DFT results

formula	space group	case	theory	result
YCo₃Ga₂	P6/mmm, #191	-	DFT-HSE06	near-Fermi-level density of states (DOS, window half-width ≈ 0.4 eV) 0.348 states/eV per atom; degree of spin polarisation around E_F 4.12 %; maximum site-projected spin moment 1.883 Bohr magnetons
Pd₂₀Te₇	R-3, #148	Br_Te defect (12-fold site), site fraction 1/14	DFT-HSE06	near-Fermi-level density of states (DOS, window half-width ≈ 0.4 eV) 0.347 states/eV per atom
HfTi₂Fe₃Ir₃Ga₃	Imm2, #44	-	OFR2	near-Fermi-level density of states (DOS, window half-width ≈ 0.4 eV) 0.328 states/eV per atom
TiMo₃Se₈	Pmm2, #25	Sb_Se defect (site 3 of 4), site fraction 1/16	r²SCAN+rVV10	near-Fermi-level density of states (DOS, window half-width ≈ 0.4 eV) 0.498 states/eV per atom
Pt₂S₂SeTe	Cm, #8	Cuᵢ× defect, 36 atoms/cell	DFT-HSE06	near-Fermi-level density of states (DOS, window half-width ≈ 0.4 eV) 0.217 states/eV per atom
PtGe₂	Pnnm, #58	(110)-oriented surface, slab thickness = 4.2 Å	DFT-r2SCAN	near-Fermi-level density of states (DOS, window half-width ≈ 0.4 eV) 0.715 states/eV per atom
Au₂AgTe₄	C2/c, #15	Au_Ag× defect, 28 atoms/cell	DFT-PBEsol	near-Fermi-level density of states (DOS, window half-width ≈ 0.4 eV) 0.389 states/eV per atom
UAsTe	P4/nmm	P substituting for Te, 1 in 8	DFT-r2SCAN	near-Fermi-level density of states (DOS, window half-width ≈ 0.4 eV) 0.860 states/eV per atom; degree of spin polarisation around E_F 76.44 %; total spin moment per cell 18.72 Bohr magnetons; maximum site-projected spin moment 2.440 Bohr magnetons
TaNb₂Al₉	C2/m, #12	-	DFT (LDA)	near-Fermi-level density of states (DOS, window half-width ≈ 0.4 eV) 0.180 states/eV per atom
Ba₃Sr₃Ca	P6₃/m, #176	-	HISS	near-Fermi-level density of states (DOS, window half-width ≈ 0.4 eV) 1.197 states/eV per atom
Cd₅HgO₆	C2/m, #12	Au_Cd defect (site 2 of 3), site fraction 1/15	HISS	near-Fermi-level density of states (DOS, window half-width ≈ 0.4 eV) 0.059 states/eV per atom
ScGeO	P4/nmm, #129	-	DFT-PBEsol	near-Fermi-level density of states (DOS, window half-width ≈ 0.4 eV) 0.194 states/eV per atom
La₂ZrRh₄Sb₃	P-4m2, #115	Pb_Sb defect (5-fold site), site fraction 1/9	r²SCAN+rVV10	near-Fermi-level density of states (DOS, window half-width ≈ 0.4 eV) 0.687 states/eV per atom
Ba₈Pt₃S	R-3m, #166	Sr_Ba defect (next to 2 Pt and 1 S), Sr doping level: 12.5%	HSEsol	near-Fermi-level density of states (DOS, window half-width ≈ 0.4 eV) 0.579 states/eV per atom
rock-salt TiN	Fm-3m	Ni substituting for Ti, 1 in 16	AM05	near-Fermi-level density of states (DOS, window half-width ≈ 0.4 eV) 0.458 states/eV per atom; degree of spin polarisation around E_F -11.92 %; total spin moment per cell 1.416 Bohr magnetons; maximum site-projected spin moment 0.984 Bohr magnetons
AlB2-type TaB₂	-	P_B defect, site fraction 1/16	DFT-r2SCAN	near-Fermi-level density of states (DOS, window half-width ≈ 0.4 eV) 0.328 states/eV per atom
Zr₄C₃P	P6₃/mmc, #194	Ta_Zr defect (6-fold site), site fraction 1/24	DFT-HSE06	near-Fermi-level density of states (DOS, window half-width ≈ 0.4 eV) 0.164 states/eV per atom
FeNiB	Pnma, #62	C_B defect, site fraction 1/8	DFT-r2SCAN	near-Fermi-level density of states (DOS, window half-width ≈ 0.4 eV) 0.422 states/eV per atom; degree of spin polarisation around E_F -50.56 %; total spin moment per cell 22.02 Bohr magnetons; maximum site-projected spin moment 2.714 Bohr magnetons
LaZrTaN3	P21/m	neutral La-on-Zr antisite, 24-atom cell	DFT-PBEsol	near-Fermi-level density of states (DOS, window half-width ≈ 0.4 eV) 0.327 states/eV per atom
CoIn₈	P31m, #157	-	vdW-DF2	near-Fermi-level density of states (DOS, window half-width ≈ 0.4 eV) 0.542 states/eV per atom
CaRh₆As₄	P-6m2, #187	V_As× defect (6-fold site), 33 atoms/cell	DFT-PBEsol	near-Fermi-level density of states (DOS, window half-width ≈ 0.4 eV) 0.476 states/eV per atom
Pd₂Ag₅	C2/m, #12	-	DFT (LDA)	near-Fermi-level density of states (DOS, window half-width ≈ 0.4 eV) 0.296 states/eV per atom
LaTi₂Zn₉	R-3m, #166	Zr_Ti defect, Zr doping level: 25%	BEEF-vdW	near-Fermi-level density of states (DOS, window half-width ≈ 0.4 eV) 0.544 states/eV per atom; degree of spin polarisation around E_F -13.00 %; total spin moment per cell 5.096 Bohr magnetons; maximum site-projected spin moment 1.084 Bohr magnetons
Ge₃Si₂C	P3m1, #156	Ge_C× defect, 54 atoms/cell	DFT (LDA)	near-Fermi-level density of states (DOS, window half-width ≈ 0.4 eV) 0.121 states/eV per atom